compound & system & theory & remark & 100 eV total electron ionisation (EI) cross-section [Å²] & 200 eV total electron ionisation (EI) cross-section [Å²] & 500 eV total electron ionisation (EI) cross-section [Å²] & 1000 eV total electron ionisation (EI) cross-section [Å²] \\
\hline
gaseous Al(vinyl)Cl2 & name: dichloro(vinyl)aluminium & binary-encounter-Bethe (BEB) theory on Hartree-Fock orbitals with an ωB97M-V threshold & not checked against measurements & 12.7 & 9.79 & 5.61 & 3.37 \\
gaseous ZnMeCl & name: chloro(methyl)zinc & binary-encounter-Bethe (BEB) theory on Hartree-Fock orbitals with an ωB97M-V threshold & not checked against measurements & 8.63 & 7.04 & 4.37 & 2.75 \\
gaseous tBuOH & name: tert-butanol & binary-encounter-Bethe (BEB) theory on Hartree-Fock orbitals with an ωB97M-V threshold & not checked against measurements & 12.0 & 9.75 & 5.81 & 3.54 \\
gaseous Zr(NCO)4 & name: tetrakis(isocyanato)zirconium & binary-encounter-Bethe (BEB) theory on Hartree-Fock orbitals with an ωB97M-V threshold & not checked against measurements; Hartree-Fock's electronic state may differ from DFT's & 18.9 & 16.3 & 10.2 & 6.34 \\
gaseous Si(SiH3)F3 & name: trifluoro(silyl)silane & binary-encounter-Bethe (BEB) theory on Hartree-Fock orbitals with an ωB97M-V threshold & not checked against measurements & 8.58 & 7.31 & 4.57 & 2.85 \\
gaseous SeH(CF3) & name: hydrido(trifluoromethyl)selenium & binary-encounter-Bethe (BEB) theory on Hartree-Fock orbitals with an ωB97M-V threshold & not checked against measurements & 7.91 & 6.83 & 4.32 & 2.71 \\
gaseous MnO2F & name: fluorodioxomanganese & binary-encounter-Bethe (BEB) theory on Hartree-Fock orbitals with an ωB97M-V threshold & not checked against measurements; its ionization threshold is unsure; Hartree-Fock's electronic state may differ from DFT's; a ground state's spin is unsure & 5.75 & 5.43 & 3.69 & 2.38 \\
gaseous CrF3 & name: chromium trifluoride & binary-encounter-Bethe (BEB) theory on Hartree-Fock orbitals with an ωB97M-V threshold & not checked against measurements; Hartree-Fock's electronic state may differ from DFT's & 5.48 & 5.28 & 3.64 & 2.37 \\
gaseous SF2Cl & name: chlorodifluorosulfur & binary-encounter-Bethe (BEB) theory on Hartree-Fock orbitals with an ωB97M-V threshold & not checked against measurements & 7.59 & 6.42 & 3.97 & 2.46 \\
gaseous WF2Cl4 & name: tetrachlorodifluorotungsten & binary-encounter-Bethe (BEB) theory on Hartree-Fock orbitals with an ωB97M-V threshold & not checked against measurements; Hartree-Fock's electronic state may differ from DFT's & 16.2 & 13.3 & 8.03 & 4.93 \\
gaseous SiMe2Cl2 & name: dichlorodimethylsilane & binary-encounter-Bethe (BEB) theory on Hartree-Fock orbitals with an ωB97M-V threshold & not checked against measurements & 14.0 & 10.9 & 6.24 & 3.75 \\
gaseous TaH2Cl3 & name: trichlorodihydridotantalum & binary-encounter-Bethe (BEB) theory on Hartree-Fock orbitals with an ωB97M-V threshold & not checked against measurements; Hartree-Fock's electronic state may differ from DFT's & 13.1 & 10.3 & 5.95 & 3.58 \\
gaseous MoF5(NHtBu) & name: (tert-butylamido)pentafluoromolybdenum & binary-encounter-Bethe (BEB) theory on Hartree-Fock orbitals with an ωB97M-V threshold & not checked against measurements; Hartree-Fock's electronic state may differ from DFT's & 18.9 & 16.6 & 10.6 & 6.62 \\
gaseous SiH3Cl & name: chlorosilane & binary-encounter-Bethe (BEB) theory on Hartree-Fock orbitals with an ωB97M-V threshold & not checked against measurements & 7.04 & 5.31 & 2.99 & 1.78 \\
gaseous TiF4(NMe3) & name: tetrafluoro(trimethylamine)titanium & binary-encounter-Bethe (BEB) theory on Hartree-Fock orbitals with an ωB97M-V threshold & not checked against measurements; Hartree-Fock's electronic state may differ from DFT's & 15.6 & 13.7 & 8.71 & 5.47 \\
gaseous TaCl5(NH3) & name: amminepentachlorotantalum & binary-encounter-Bethe (BEB) theory on Hartree-Fock orbitals with an ωB97M-V threshold & not checked against measurements; its ionization threshold is unsure; Hartree-Fock's electronic state may differ from DFT's & 20.7 & 16.3 & 9.47 & 5.71 \\
gaseous ZnCl(OMe) & name: chloro(methoxo)zinc & binary-encounter-Bethe (BEB) theory on Hartree-Fock orbitals with an ωB97M-V threshold & not checked against measurements & 9.89 & 8.30 & 5.23 & 3.30 \\
gaseous CF3NO & name: trifluoronitrosomethane & binary-encounter-Bethe (BEB) theory on Hartree-Fock orbitals with an ωB97M-V threshold & not checked against measurements & 6.63 & 6.22 & 4.17 & 2.67 \\
gaseous IrMeF3 & name: trifluoro(methyl)iridium & binary-encounter-Bethe (BEB) theory on Hartree-Fock orbitals with an ωB97M-V threshold & not checked against measurements; Hartree-Fock's electronic state may differ from DFT's; a ground state's spin is unsure & 9.44 & 8.48 & 5.51 & 3.48 \\
gaseous WCl5(SH) & name: pentachloro(sulfanyl)tungsten & binary-encounter-Bethe (BEB) theory on Hartree-Fock orbitals with an ωB97M-V threshold & not checked against measurements; Hartree-Fock's electronic state may differ from DFT's & 21.4 & 16.7 & 9.65 & 5.80 \\
gaseous Nb(O)H3 & name: trihydridooxoniobium & binary-encounter-Bethe (BEB) theory on Hartree-Fock orbitals with an ωB97M-V threshold & not checked against measurements; Hartree-Fock's electronic state may differ from DFT's & 6.83 & 5.51 & 3.30 & 2.02 \\
gaseous BN & name: boron mononitride & binary-encounter-Bethe (BEB) theory on Hartree-Fock orbitals with an ωB97M-V threshold & not checked against measurements & 3.38 & 2.70 & 1.60 & 0.976 \\
gaseous Al(CF3)3 & name: tris(trifluoromethyl)aluminium & binary-encounter-Bethe (BEB) theory on Hartree-Fock orbitals with an ωB97M-V threshold & not checked against measurements & 14.2 & 13.4 & 9.03 & 5.80 \\
gaseous HfClBr3 & name: tribromochlorohafnium & binary-encounter-Bethe (BEB) theory on Hartree-Fock orbitals with an ωB97M-V threshold & not checked against measurements; Hartree-Fock's electronic state may differ from DFT's & 16.6 & 12.6 & 7.19 & 4.31 \\
gaseous TaCl4(OtBu) & name: (tert-butoxo)tetrachlorotantalum & binary-encounter-Bethe (BEB) theory on Hartree-Fock orbitals with an ωB97M-V threshold & not checked against measurements; its ionization threshold is unsure; Hartree-Fock's electronic state may differ from DFT's & 25.8 & 20.6 & 12.1 & 7.35 \\
gaseous InBr3(NHMe2) & name: tribromo(dimethylamine)indium & binary-encounter-Bethe (BEB) theory on Hartree-Fock orbitals with an ωB97M-V threshold & not checked against measurements & 22.0 & 17.2 & 10.0 & 6.07 \\
gaseous SiOBr2 & name: dibromooxosilicon & binary-encounter-Bethe (BEB) theory on Hartree-Fock orbitals with an ωB97M-V threshold & not checked against measurements & 10.5 & 8.23 & 4.76 & 2.87 \\
gaseous SiCl(OH) & name: chloro(hydroxo)silicon & binary-encounter-Bethe (BEB) theory on Hartree-Fock orbitals with an ωB97M-V threshold & not checked against measurements & 7.49 & 5.89 & 3.43 & 2.07 \\
gaseous InCl3(NMe3) & name: trichloro(trimethylamine)indium & binary-encounter-Bethe (BEB) theory on Hartree-Fock orbitals with an ωB97M-V threshold & not checked against measurements & 22.1 & 17.7 & 10.5 & 6.39 \\
gaseous [InBr3]2 & name: indium tribromide dimer & binary-encounter-Bethe (BEB) theory on Hartree-Fock orbitals with an ωB97M-V threshold & not checked against measurements & 27.3 & 21.2 & 12.3 & 7.49 \\
gaseous YCl3(SMe2) & name: trichloro(dimethyl sulfide)yttrium & binary-encounter-Bethe (BEB) theory on Hartree-Fock orbitals with an ωB97M-V threshold & not checked against measurements; Hartree-Fock's electronic state may differ from DFT's & 20.9 & 16.3 & 9.40 & 5.65 \\
gaseous CoHCl2 & name: dichlorohydridocobalt & binary-encounter-Bethe (BEB) theory on Hartree-Fock orbitals with an ωB97M-V threshold & not checked against measurements; Hartree-Fock's electronic state may differ from DFT's & 9.06 & 7.39 & 4.52 & 2.80 \\